First-principles data

r²SCAN run on Ni2SiP [Pnma] finished: density ρ = 5.93 g/cm3, formation energy ΔE_cp relative to the most competing phases = 70 meV per atom, cohesive energy = 4.74 eV per atom, density of states at the Fermi energy = 0.50 per eV per atom
r²SCAN+rVV10 run on CdZnO2 [Pna21] finished: density ρ = 6.36 g/cm3, formation energy ΔE_cp relative to the most competing phases = 58 meV per atom, cohesive energy = 3.61 eV per atom
r²SCAN run on CsRb3Ba4Zr4Nb4O24 [P-43m] finished: density ρ = 6.04 g/cm3, formation energy ΔE_cp relative to the most competing phases = 26 meV per atom, cohesive energy = 6.34 eV per atom
r²SCAN run on hexagonal Mn3Ga finished: density ρ = 6.70 g/cm3, formation energy ΔE_cp relative to the most competing phases = 19 meV per atom, cohesive energy = 3.28 eV per atom, density of states at the Fermi energy = 0.59 per eV per atom [experimental value: Mn3Ga (tetragonal, I4/mmm): density = 7184 kg/m³ (300 K, from X-ray cell)]
r²SCAN run on cesium graphite [Fddd] finished: density ρ = 2.99 g/cm3, formation energy ΔE_cp relative to the most competing phases = -23 meV per atom, cohesive energy = 6.92 eV per atom, density of states at the Fermi energy = 0.19 per eV per atom
r²SCAN run on Gd16MnSi7O40 [P1] finished: density ρ = 6.78 g/cm3, formation energy ΔE_cp relative to the most competing phases = 19 meV per atom, cohesive energy = 6.84 eV per atom
r²SCAN run on Au2Ta21C7S28 [R3] finished: density ρ = 7.44 g/cm3, formation energy ΔE_cp relative to the most competing phases = 33 meV per atom, cohesive energy = 6.40 eV per atom, density of states at the Fermi energy = 0.28 per eV per atom
r²SCAN run on Ba2Ni2GeP [Cmc21] finished: density ρ = 5.76 g/cm3, formation energy ΔE_cp relative to the most competing phases = 6 meV per atom, cohesive energy = 4.22 eV per atom, density of states at the Fermi energy = 0.44 per eV per atom
r²SCAN+U run on BaMg6Al6Ti2O20 [R-3] finished: density ρ = 4.11 g/cm3, formation energy ΔE_cp relative to the most competing phases = 64 meV per atom
r²SCAN+rVV10 run on YTa3W2MoS12 [P21/m], no spin finished: density ρ = 6.53 g/cm3, cohesive energy = 5.93 eV per atom
r²SCAN run on Gd5Rh11 [F-43m] finished: density ρ = 11.30 g/cm3, formation energy ΔE_cp relative to the most competing phases = 7 meV per atom, cohesive energy = 5.68 eV per atom, density of states at the Fermi energy = 0.52 per eV per atom
r²SCAN+U run on LiMg3Ti7SiO16 [P1] finished: density ρ = 3.82 g/cm3, formation energy ΔE_cp relative to the most competing phases = 33 meV per atom
r²SCAN+rVV10 run on TaNCl [R-3m] finished: density ρ = 7.96 g/cm3, formation energy ΔE_cp relative to the most competing phases = 122 meV per atom, cohesive energy = 6.18 eV per atom, density of states at the Fermi energy = 0.28 per eV per atom
r²SCAN run on Hf9Si8N16 [P31m] finished: density ρ = 8.29 g/cm3, formation energy ΔE_cp relative to the most competing phases = 132 meV per atom, cohesive energy = 6.58 eV per atom, density of states at the Fermi energy = 0.11 per eV per atom
r²SCAN run on SnMo2F8 [P-1] finished: density ρ = 4.15 g/cm3, formation energy ΔE_cp relative to the most competing phases = 19 meV per atom, cohesive energy = 4.49 eV per atom
r²SCAN run on sodium trisilicate [P-421m] finished: density ρ = 2.84 g/cm3, formation energy ΔE_cp relative to the most competing phases = 21 meV per atom, cohesive energy = 5.78 eV per atom